Ba₂GaTaO₆ in Fm3̄m by LC-ωPBE -> computed band gap 11.09 eV